First-principles data

| Formula | Space group | System | Functional | Remark | ρ(295 K) of a square wire, w = h = 5 nm [uOhm cm] | ρ(295 K) of a square wire, w = h = 10 nm [uOhm cm] | ρ(295 K) of a square wire, w = h = 20 nm [uOhm cm] |
|---|---|---|---|---|---|---|---|
| MoPt2 | Immm | (001) top surface, current in that plane and perpendicular to [100], single crystal with fully diffuse surfaces | PBEsol + a Boltzmann size-effect model | not checked against measurements; its bulk resistivity comes from a calculation that missed its lab check; the lattice has imaginary phonons at 295 K in one or more functionals | 42.1 | 29.5 | 23.2 |